Relaxed structures from a DFT study of an ordered monolayer of the phosphonic acid C10H6F17O3P (R-PO(OH)2 → RPO3H* + H*, R = 1H,1H,2H,2H-perfluorodecyl, H* on a surface anion) on bare α-Al2O3(1-102)

They can include metastable forms, forms that only their symmetry keeps from distorting, and reference structures, such as a clean host or a free molecule. Many lattices were held, and may come from another functional. Learned potentials proposed many of the starting structures, and made any amorphous part.

A slab (36 Al, 20 C, 34 F, 12 H, 60 O and 2 P atoms), relaxed in rev-vdW-DF2 with the first 30 atoms held:
164
Lattice="12.5537 -6.7633 0 2.4292 4.5089 0 0 0 42" pbc="T T F"
O 10.311 -4.295 1
O 6.126 -2.041 1
O 10.781 -1.64 1
O 1.942 0.214 1
O 6.597 0.615 1
O 2.412 2.869 1
Al 9.435 -2.809 1.405
Al 12.505 -1.554 1.405
Al 5.251 -0.554 1.405
Al 8.32 0.701 1.405
Al 1.066 1.7 1.405
Al 4.136 2.955 1.405
O 11.982 -5.858 1.92
O 7.798 -3.603 1.92
O 12.742 -3.358 1.92
O 3.613 -1.349 1.92
O 8.558 -1.104 1.92
O 4.373 1.151 1.92
Al 11.253 -4.194 2.686
Al 14.532 -3.052 2.686
Al 7.069 -1.94 2.686
Al 10.348 -0.797 2.686
Al 2.884 0.315 2.686
Al 6.163 1.457 2.686
O 10.144 -2.755 3.135
O 12.16 -0.932 3.135
O 5.96 -0.501 3.135
O 7.975 1.322 3.135
O 1.775 1.754 3.135
O 3.791 3.577 3.135
O 11.839 -4.604 4.427
O 13.854 -2.787 4.426
O 7.661 -2.36 4.429
O 9.68 -0.535 4.431
O 3.476 -0.11 4.428
O 5.485 1.715 4.428
Al 13.655 -4.713 4.819
Al 9.471 -2.448 4.817
Al 12.783 -1.324 4.816
Al 5.288 -0.209 4.819
Al 8.596 0.924 4.82
Al 4.406 3.176 4.82
O 5.416 -1.918 5.534
O 7.098 0.088 5.53
O 1.228 0.341 5.526
O 2.908 2.341 5.53
O 9.604 -4.153 5.559
O 11.283 -2.15 5.561
Al 3.041 0.629 6.243
Al 6.341 1.757 6.24
Al 2.173 4.013 6.242
Al 11.406 -3.858 6.262
Al 7.209 -1.609 6.255
Al 10.542 -0.484 6.269
O 11.209 -5.786 6.599
O 13.214 -3.965 6.618
O 7.035 -3.54 6.626
O 9.034 -1.701 6.615
O 2.83 -1.294 6.622
O 4.857 0.522 6.626
O 2.363 0.912 7.921
O 6.967 1.35 7.915
O 2.752 3.622 7.935
O 10.71 -3.603 8.004
O 6.564 -1.354 7.962
O 11.124 -0.915 8.013
Al 10.542 -5.55 8.296
Al 9.6 -2.122 8.317
Al 1.296 2.379 8.35
Al 6.354 -3.239 8.357
Al 2.112 -1.013 8.361
Al 5.467 0.069 8.37
O 12.322 -5.231 9.101
O 8.154 -2.967 9.111
O 13.061 -2.702 9.078
O 3.951 -0.728 9.123
O 4.698 1.78 9.115
O 8.898 -0.455 9.153
Al 6.542 1.992 9.622
Al 3.099 0.949 9.691
Al 11.615 -3.592 9.768
Al 10.659 -0.159 9.83
Al 2.399 4.27 9.838
Al 7.328 -1.255 9.923
O 10.098 -4.759 10.124
O 5.849 -2.439 10.108
O 10.517 -2.082 10.141
O 1.743 -0.22 10.098
O 6.352 0.235 10.091
O 2.177 2.435 10.059
H 10.365 -5.338 10.876
H 9.856 -2.183 10.874
H 5.758 -2.822 11.53
O 14.204 -2.114 11.545
O 8.055 -4.305 11.64
O 12.087 -3.632 11.555
O 8.122 -1.764 11.585
F 3.968 0.615 11.903
H 1.482 1.442 12.17
P 13.313 -3.119 12.285
P 7.621 -3.015 12.356
H 3.599 3.028 12.356
O 6.071 -2.976 12.533
C 1.642 2.219 12.932
C 3.823 1.105 13.221
F 5.956 2.08 13.209
C 3.135 2.448 13.174
O 12.691 -2.316 13.529
F 5.832 -0.128 13.482
H 9.992 -4.223 13.676
C 5.265 1.066 13.809
F 3.062 0.165 13.874
H 1.134 1.902 13.856
C 8.199 -3.041 14.061
H 10.338 -2.528 14.086
H 13.343 -1.858 14.096
H 3.318 2.987 14.115
C 9.675 -3.378 14.308
H 7.551 -3.798 14.534
H 7.929 -2.069 14.501
F 11.759 -5.159 15.36
F 5.141 -2.408 15.4
C 5.358 1.227 15.374
F 7.338 -0.098 15.616
F 4.86 2.456 15.735
C 9.844 -3.772 15.768
F 12.084 -3.062 16.037
F 4.584 0.266 15.951
C 6.811 1.12 15.958
F 9.029 -4.855 16.053
C 11.291 -4.152 16.207
F 9.461 -2.74 16.6
F 6.852 -3.112 17.317
F 1.321 2.301 17.318
F 0.441 0.269 17.406
C 6.907 1.244 17.528
C 11.496 -4.655 17.677
C 12.939 -5.238 17.942
F 4.242 -1.967 17.884
F 10.599 -5.636 17.968
F 8.427 -0.543 17.983
F 5.962 0.453 18.109
C 8.313 0.814 18.083
F 11.284 -3.596 18.511
F 3.021 0.961 18.969
C 13.297 -5.308 19.469
F 8.452 -3.932 19.479
F 1.697 -0.732 19.529
C 6.139 -3.296 19.574
F 6.399 -1.96 19.634
C 1.999 0.573 19.791
F 13.536 -4.036 19.902
F 12.223 -5.815 20.141
C 9.772 0.472 20.246
F 7.456 0.942 20.317
F 9.496 -0.834 20.446
F 4.736 -0.028 20.867
C 2.485 0.677 21.278
F 7.585 -3.46 21.444
F 3.309 -1.573 21.519
F 2.909 1.948 21.527
C 3.664 -0.278 21.651
F 1.439 0.387 22.107
F 4.007 -0.056 22.94

A slab (36 Al, 20 C, 34 F, 12 H, 60 O and 2 P atoms), relaxed in rev-vdW-DF2 with the first 30 atoms held:
164
Lattice="-5.94 9.0178 0 -6.6137 -2.2544 0 0 0 42" pbc="T T F"
O -4.201 0.615 1
O -2.243 2.468 1
O -8.386 2.869 1
O -6.427 4.723 1
O -10.612 6.977 1
O -5.957 7.378 1
Al -5.548 -0.554 1.405
Al -2.478 0.701 1.405
Al -6.662 2.955 1.405
Al -3.119 3.955 1.405
Al -10.847 5.209 1.405
Al -7.303 6.209 1.405
O -7.185 -1.349 1.92
O -6.425 1.151 1.92
O -4.756 3.16 1.92
O -8.941 5.415 1.92
O -3.996 5.66 1.92
O -8.181 7.914 1.92
Al -7.914 0.315 2.686
Al -4.635 1.457 2.686
Al -8.82 3.712 2.686
Al -5.485 4.824 2.686
Al -9.669 7.078 2.686
Al -6.391 8.221 2.686
O -4.839 -0.501 3.135
O -2.823 1.323 3.135
O -9.023 1.754 3.135
O -7.008 3.577 3.135
O -11.192 5.831 3.135
O -6.594 6.263 3.135
O -7.326 -0.102 4.427
O -5.312 1.722 4.427
O -9.492 3.969 4.427
O -4.898 4.407 4.431
O -9.074 6.659 4.427
O -7.067 8.484 4.434
Al -5.517 -0.198 4.819
Al -2.206 0.937 4.822
Al -6.387 3.182 4.818
Al -3.084 4.313 4.816
Al -10.571 5.423 4.814
Al -7.262 6.555 4.821
O -3.703 0.095 5.532
O -2.958 2.606 5.53
O -5.457 6.85 5.544
O -11.319 7.103 5.527
O -7.885 2.356 5.554
O -7.138 4.851 5.553
Al -4.448 1.766 6.246
Al -9.517 7.412 6.226
Al -6.215 8.542 6.231
Al -7.766 0.643 6.265
Al -8.611 4 6.283
Al -5.34 5.146 6.27
O -5.952 0.54 6.613
O -1.357 0.978 6.624
O -5.529 3.227 6.618
O -3.518 5.056 6.627
O -9.693 5.471 6.601
O -7.704 7.298 6.628
O -4.284 -1.36 7.931
O -3.881 1.373 7.938
O -5.576 8.121 7.907
O -8.437 0.927 7.951
O -8.035 3.615 8.037
O -6.02 5.387 7.992
Al -9.538 2.342 8.337
Al -6.189 3.478 8.349
Al -10.386 5.715 8.278
Al -7.089 6.841 8.349
Al -5.355 0.177 8.361
Al -2.086 1.315 8.367
O -6.833 -0.733 9.115
O -1.914 -0.435 9.081
O -6.135 1.792 9.13
O -10.259 4.064 9.091
O -8.627 6.087 9.137
O -4.421 3.812 9.159
Al -9.43 7.781 9.606
Al -6.034 8.77 9.605
Al -7.594 0.834 9.929
Al -4.246 2.025 9.894
Al -8.512 4.359 9.874
Al -5.175 5.545 9.887
O -6.221 7.006 10.033
O -4.426 0.18 10.065
O -2.467 2.044 10.099
O -8.641 2.408 10.156
O -6.662 4.303 10.191
O -10.879 6.607 10.155
H -9.327 2.266 10.853
H -6.379 3.724 10.942
H -10.901 6.19 11.163
O -5.004 2.451 11.546
O -8.94 4.605 11.623
O -4.415 5.436 11.559
O -6.948 0.747 11.665
P -10.307 4.34 12.326
H -4.409 -0.494 12.413
P -5.794 1.439 12.386
O -11.083 5.642 12.432
H -2.909 1.507 12.879
C -4.679 0.258 13.166
F -1.639 -0.518 13.547
O -6.356 2.37 13.554
C -3.461 1.022 13.701
H -9.655 2.599 13.787
H -5.223 -0.256 13.973
C -9.975 3.64 13.959
H -8.014 4.574 14.119
H -6.984 1.967 14.19
C -2.475 0.127 14.433
H -3.795 1.812 14.394
H -4.32 5.857 14.503
C -8.912 4.419 14.741
F -7.671 -0.239 14.761
H -9.283 5.41 15.047
F -3.12 -0.858 15.159
F -12.097 6.603 15.256
C -1.625 0.958 15.449
F -8.125 2.353 15.651
F -6.215 4.315 15.879
C -8.495 3.666 15.986
C -0.466 0.222 16.189
F -2.502 1.468 16.366
F -5.511 -0.289 16.663
C -7.291 4.313 16.734
F -6.915 8.127 16.791
F -9.528 3.539 16.882
F -7.629 5.609 17.004
C -6.334 -1.187 17.29
F -10.818 5.94 17.541
F -4.53 3.336 17.731
F -6.946 2.274 17.944
F -7.23 -0.499 18.048
C -6.868 3.63 18.08
C -11.43 6.928 18.258
F -9.245 7.881 18.252
F -5.231 5.333 18.413
C -5.414 3.987 18.545
C -4.39 -1.315 19.06
F -7.74 4.029 19.05
F -5.679 8.616 19.151
F -4.872 -0.09 19.418
F -3.077 2.447 19.695
F -9.625 2.392 20.031
C -5.139 3.592 20.046
F -9.863 5.6 20.126
F -7.51 6.843 20.095
F -5.723 2.384 20.303
C -3.618 3.481 20.404
C -9.888 6.946 20.363
F -5.718 4.539 20.838
F -2.413 -0.319 20.93
C -8.474 7.351 20.889
F -10.796 7.206 21.345
F -7.679 0.183 21.465
C -3.311 3.22 21.917
F -8.307 6.86 22.136
F -7.912 2.241 22.207
C -8.399 0.983 22.282
F -3.811 1.996 22.255
F -3.909 4.17 22.692
F -8.26 0.543 23.553

A slab (24 Al, 10 C, 17 F, 6 H, 39 O and 1 P atoms), relaxed in rev-vdW-DF2 with the first 20 atoms held:
97
Lattice="8.3691 -4.5089 0 2.4292 4.5089 0 0 0 42" pbc="T T F"
O 6.126 -2.041 1
O 1.942 0.214 1
O 6.597 0.615 1
O 2.412 2.869 1
Al 5.25 -0.554 1.405
Al 8.32 0.701 1.405
Al 1.066 1.7 1.405
Al 4.136 2.955 1.405
O 7.798 -3.603 1.92
O 3.613 -1.349 1.92
O 8.557 -1.103 1.92
O 4.373 1.151 1.92
Al 7.069 -1.94 2.686
Al 10.348 -0.797 2.686
Al 2.884 0.315 2.686
Al 6.163 1.457 2.686
O 5.96 -0.501 3.135
O 7.975 1.322 3.135
O 1.775 1.754 3.135
O 3.791 3.577 3.135
O 7.658 -2.356 4.425
O 9.673 -0.538 4.426
O 3.477 -0.107 4.433
O 5.488 1.72 4.434
Al 9.468 -2.457 4.819
Al 5.29 -0.205 4.819
Al 8.598 0.924 4.816
Al 4.405 3.181 4.819
O 5.418 -1.91 5.541
O 7.096 0.093 5.539
O 1.23 0.341 5.534
O 2.911 2.344 5.534
Al 3.035 0.639 6.247
Al 6.347 1.766 6.245
Al 7.221 -1.608 6.255
Al 2.171 4.007 6.252
O 7.04 -3.54 6.596
O 9.027 -1.701 6.626
O 2.829 -1.285 6.635
O 4.857 0.529 6.631
O 2.346 0.943 7.925
O 6.993 1.348 7.924
O 6.55 -1.375 7.989
O 2.727 3.613 7.961
Al 6.419 -3.279 8.308
Al 5.467 0.056 8.349
Al 9.623 -2.081 8.382
Al 2.076 -1.001 8.356
O 8.131 -2.929 9.137
O 3.97 -0.743 9.121
O 4.686 1.78 9.092
O 8.914 -0.421 9.169
Al 3.099 0.949 9.639
Al 6.491 1.981 9.602
Al 7.38 -1.228 9.901
Al 2.401 4.315 9.954
O 1.77 -0.213 10.065
O 6.333 0.229 10.07
O 5.813 -2.457 10.19
O 2.229 2.44 10.167
H 6.061 -3.151 10.844
O 7.803 -4.048 11.594
O 7.859 -1.501 11.639
H 1.878 2.085 11.611
P 8.308 -2.793 12.349
O 1.489 1.747 12.534
H 8.046 0.957 13.121
H 5.763 -1.771 13.26
C 5.998 -2.728 13.751
C 7.518 -2.847 13.959
F 3.593 -1.323 14.154
F 5.555 1.021 14.285
H 7.793 -3.793 14.452
H 7.896 -2.012 14.569
C 6.158 2.066 14.937
C 5.253 -2.791 15.067
F 3.284 1.576 15.539
F 3.669 3.761 15.529
F 7.767 0.442 15.598
F 5.822 -1.937 15.983
C 3.882 2.594 16.216
C 5.432 2.348 16.296
F 9.392 -1.902 16.674
F 3.567 -1.043 16.836
F 5.651 1.286 17.128
F 10.176 0.093 17.265
C 10.118 -1.224 17.617
C 3.208 2.71 17.639
F 7.164 -1 18.133
F 3.171 1.465 18.196
F 3.968 3.524 18.426
F 8.2 0.765 18.947
C 9.372 -1.342 18.993
C 8.018 -0.566 19.083
F 9.098 -2.655 19.238
F 10.181 -0.866 19.985
F 7.473 -0.804 20.298

A slab (24 Al, 10 C, 17 F, 6 H, 39 O and 1 P atoms), relaxed in rev-vdW-DF2 with the first 20 atoms held:
97
Lattice="-1.7554 6.7633 0 -6.6137 -2.2544 0 0 0 42" pbc="T T F"
O -4.201 0.615 1
O -2.243 2.468 1
O -6.427 4.723 1
O -1.772 5.124 1
Al -5.548 -0.554 1.405
Al -2.478 0.701 1.405
Al -6.663 2.955 1.405
Al -3.119 3.955 1.405
O -0.571 0.906 1.92
O -6.425 1.151 1.92
O -4.756 3.16 1.92
O -3.996 5.66 1.92
Al -4.635 1.457 2.686
Al -1.3 2.569 2.686
Al -5.485 4.824 2.686
Al -2.206 5.966 2.686
O -4.839 -0.501 3.135
O -2.823 1.323 3.135
O -7.008 3.577 3.135
O -2.41 4.008 3.135
O -5.307 1.72 4.427
O -0.712 2.148 4.428
O -4.894 4.407 4.434
O -2.883 6.23 4.431
Al -5.51 -0.198 4.816
Al -2.205 0.927 4.821
Al -6.387 3.177 4.817
Al -3.081 4.307 4.821
O -3.7 0.096 5.547
O -2.957 2.595 5.533
O -1.274 4.604 5.529
O -7.134 4.856 5.538
Al -1.157 2.892 6.241
Al -2.026 6.281 6.24
Al -4.429 1.758 6.267
Al -5.33 5.152 6.254
O -5.952 0.553 6.6
O -1.344 0.973 6.636
O -5.521 3.22 6.623
O -3.514 5.047 6.635
O -1.804 3.162 7.921
O -8.001 3.614 7.921
O -4.28 -1.316 7.951
O -3.875 1.338 8.005
Al -5.398 0.17 8.311
Al -6.206 3.416 8.336
Al -2.034 1.321 8.399
Al -2.86 4.574 8.358
O -1.912 -0.435 9.13
O -6.069 1.765 9.15
O -4.42 3.816 9.101
O -6.798 -0.715 9.17
Al -5.212 5.429 9.604
Al -1.798 6.513 9.636
Al -4.207 2.112 9.902
Al -1.045 3.225 10.013
O -2.442 2.056 10.089
O -2.012 4.751 10.067
O -4.368 0.143 10.222
O -6.656 4.347 10.162
H -5.097 -0.046 10.857
O -6.772 0.883 11.649
O -4.751 2.446 11.599
H -6.812 3.828 11.573
P -6.028 2.05 12.355
O -6.906 3.339 12.507
H -3.663 0.813 13.054
H -4.73 -0.533 13.57
C -4.366 0.475 13.834
F -1.662 -0.327 13.91
C -5.53 1.476 13.981
H -6.389 1.031 14.502
H -5.206 2.366 14.543
F -4.56 4.895 15.023
C -2.354 -0.572 15.068
C -3.591 0.375 15.127
F -1.728 4.66 15.376
F -3.112 1.625 15.489
F -0.55 0.67 16.011
F -4.411 -0.067 16.141
C -1.367 -0.395 16.279
C -2.222 5.123 16.566
F -6.65 3.799 16.798
F -2.99 4.154 17.136
F -6.936 0.916 17.28
F -2.089 -0.127 17.406
C -7.631 3.185 17.525
F -4.707 2.249 17.797
C -7.025 1.911 18.212
F -8.055 4.036 18.502
C -5.602 2.153 18.817
F -5.174 -0.178 19.178
F -1.25 3.759 19.209
F -5.608 3.327 19.518
C -5.089 1.031 19.776
F -3.793 1.279 20.073
F -5.796 1.007 20.925
